Computed values

* Fe4 Ho1 P2 (space group P4$_2$/mnm, tetragonal): r2SCAN (remark: 4f moments left out) magnetic moment per atom 1.47 Bohr magnetons per atom
* GdAuZn2 (space group Fm-3m): r2SCAN magnetic moment per atom 0.00 Bohr magnetons per atom
* Ca3 Ga2 Ge3 O12 (space group Ia$\bar{3}$d, cubic): r2SCAN magnetic moment per atom 0.00 Bohr magnetons per atom
* Ir1 La4 Ni3 (space group Pmm2, orthorhombic): r2SCAN magnetic moment per atom 0.00 Bohr magnetons per atom
* As1 S3 Y4 (space group I4/mmm, tetragonal): r2SCAN magnetic moment per atom 0.00 Bohr magnetons per atom
* As12 Ge8 Ir1 P4 Zn7 (space group P1, triclinic): HSEsol magnetic moment per atom 0.01 Bohr magnetons per atom
* Hf14 Mo1 O32 Zr1 (space group P1, triclinic): r2SCAN (remark: the magnetic order is undecided) magnetic moment per atom 0.04 Bohr magnetons per atom
* B2 Ca1 O6 Zr1 (space group R$\bar{3}$, rhombohedral): r2SCAN+rVV10 magnetic moment per atom 0.00 Bohr magnetons per atom
* K7LiCa8Bi8Cl48 (space group P1): HSEsol magnetic moment per atom 0.00 Bohr magnetons per atom
* double perovskite La$_2$MgTiO$_6$: r2SCANh magnetic moment per atom 0.00 Bohr magnetons per atom
* Ca1 Cr1 O8 P2 (space group C2/m, monoclinic): r2SCAN+U (remark: the magnetic order is undecided) magnetic moment per atom 0.17 Bohr magnetons per atom
* Cu1 In1 Mg1 Te3 (space group P$\bar{4}$, tetragonal): r2SCAN magnetic moment per atom 0.00 Bohr magnetons per atom
* Sr4Ga3Ge (space group Pmm2): r2SCAN+rVV10 magnetic moment per atom 0.00 Bohr magnetons per atom
* orthorhombic CuTe: r2SCAN+rVV10 magnetic moment per atom 0.00 Bohr magnetons per atom
* Ni7 Pd1 (space group Fm$\bar{3}$m, cubic): r2SCAN magnetic moment per atom 0.70 Bohr magnetons per atom
* C1 N1 Ti2 (space group R$\bar{3}$m, rhombohedral): PBEsol magnetic moment per atom 0.00 Bohr magnetons per atom
* γ-Ti$_3$O$_5$: r2SCAN+rVV10 magnetic moment per atom 0.25 Bohr magnetons per atom
* B5 Ir11 Zn6 (space group Pmm2, orthorhombic): r2SCAN magnetic moment per atom 0.00 Bohr magnetons per atom
* Sc4N (space group C2/c): r2SCAN magnetic moment per atom 0.00 Bohr magnetons per atom
* Ni2 O5 P1 (space group I4$_1$/amd, tetragonal): r2SCAN+U magnetic moment per atom 0.38 Bohr magnetons per atom
* Ca2 Co3 O8 (space group R$\bar{3}$m, rhombohedral): r2SCAN (remark: the magnetic order is undecided) magnetic moment per atom 0.23 Bohr magnetons per atom
* Ca1 Nb2 O4 (space group Pbcm, orthorhombic): r2SCAN+rVV10 magnetic moment per atom 0.00 Bohr magnetons per atom
* Cd1 Hg1 Se1 Te1 (space group I2$_1$2$_1$2$_1$, orthorhombic): r2SCAN+rVV10 magnetic moment per atom 0.00 Bohr magnetons per atom
* Ca3 La1 Pd4 (space group P4/mmm, tetragonal): r2SCAN magnetic moment per atom 0.00 Bohr magnetons per atom
* monoclinic RbTaO$_3$ (space group C2/m, monoclinic): r2SCAN magnetic moment per atom 0.00 Bohr magnetons per atom
* Hf1 Si1 V1 (space group Pnma, orthorhombic): r2SCAN (remark: the magnetic order is undecided) magnetic moment per atom 0.00 Bohr magnetons per atom
* KSbO3-type La$_3$Ir$_3$O$_{11}$: r2SCAN (remark: the magnetic order is undecided) magnetic moment per atom 0.03 Bohr magnetons per atom
* AsSe2 (space group C2): optB86b-vdW magnetic moment per atom 0.00 Bohr magnetons per atom
* La2 Te1 (space group I4/mmm, tetragonal): r2SCAN+rVV10 magnetic moment per atom 0.00 Bohr magnetons per atom
* C1 N3 Zr4 (space group R$\bar{3}$m, rhombohedral): PBEsol magnetic moment per atom 0.00 Bohr magnetons per atom
* Ag5 Mg2 Sn1 (space group Pbam, orthorhombic): r2SCAN magnetic moment per atom 0.00 Bohr magnetons per atom
* Sr2CrMoO6 (space group Fm-3m): r2SCAN magnetic moment per atom 0.20 Bohr magnetons per atom